Simulation summary

* TiRuSi (titanium ruthenium silicide) (Pnma): DFT-HSE06 computed band-gap energy 0.00 eV
* NbRb<sub>3</sub>Se<sub>3</sub>Te (Cmc2<sub>1</sub>): sX-LDA computed band-gap energy 2.06 eV
* Mg<sub>6</sub>SSe<sub>5</sub> (C2/m), (010) surface, 5.7 Å film: DFT-HSE06 computed band-gap energy 1.03 eV
* Ti-Ru compound Ti<sub>3</sub>Ru (Fm-3m), (110) surface, 6.6 Å film: DFT-PBEsol computed band-gap energy 0.00 eV
* Ta-Nb compound TaNb<sub>8</sub>, thin film exposing the (100) face, about 10 Å thick, with V for the outermost Nb: DFT-r2SCAN computed band-gap energy 0.00 eV
* Ba<sub>2</sub>CoN<sub>2</sub> (barium cobalt nitride), thin film exposing the (001) face, about 13 Å thick (on the ordered crystal's own axes), with P for the outermost N: DFT-HSE06 (remark: doubtful) computed band-gap energy 0.30 eV
* antifluorite Li<sub>2</sub>O, (110) surface, 11.3 Å film: vdW-DF3-opt1 computed band-gap energy 3.50 eV; vs lab value: bulk Li2O (Fm-3m): band gap 8.0 eV (single crystal)
* bct Sn (I4/mmm), (001) surface, 21.9 Å film: optB86b-vdW computed band-gap energy 0.00 eV; vs lab value: bulk Sn (α): band gap 0.0 eV (300 K, direct)